DFT results

CaAs2P [P-1], temperature: 300 / Boltzmann equation in the hybrid HSE06 / mean lattice thermal conductivity at 300 K by the Boltzmann equation in HSE06 3.25 W/(m K) / lattice thermal conductivity in its worst direction at 300 K by the Boltzmann equation in HSE06 2.28 W/(m K) / ratio of the best direction's lattice thermal conductivity to the worst's at 300 K by the Boltzmann equation in HSE06 1.94 / mean width of the phonons, as a share of their frequency, at 300 K by the Boltzmann equation in HSE06 1.70 % / share of the lattice thermal conductivity that is tunnelling between modes at 300 K by the Boltzmann equation in HSE06 3.31 %
Li5NCl2 [R-3m] / rev-vdW-DF2 / volume 13.5 Å³/atom
KNb6Se8 [P-6] / r2SCAN / bulk modulus 84 GPa
CaLa2Sb2 [I4/mmm], (001) face / r²SCAN+rVV10 / surface energy 0.53 J/m2
Zn5OS4 [I-4m2] / r2SCAN / shear modulus 36 GPa / Young's modulus 96 GPa
tetragonal SnP / r²SCAN, with independent particles / film's extinction coefficient k at 193 nm 2.40 / film's refractive index n at 193 nm 1.07
Zn5Te4S [Imm2], temperature: 900, bands: hse06, doping: 19 / r²SCAN's bands fitted to HSE06's (with spin-orbit coupling) / band gap of the bands used, in HSE06 with spin-orbit coupling, negative for an overlap 1.81 eV
AgAl3As2Te2 [P-4m2] / r²SCAN, of the electrons alone, at long wavelengths / birefringence 0.069 / refractive index 2.829
C-type GaP3O9 / r2SCAN / volume 11.8 Å³/atom
CuSbS3 [R-3] / DD-r²SCANH with spin-orbit coupling / excess of the least direct gap over the band gap by DD-r2SCANH 0.04 eV
Ti4In3 [I4/mmm] / r2SCAN / volume 19.1 Å³/atom
La3Bi2Te [Immm] / r²SCAN, for the best-conducting or the mean polarisation / energy of the lowest plasmon for the best-conducting or the mean polarisation 0.95 eV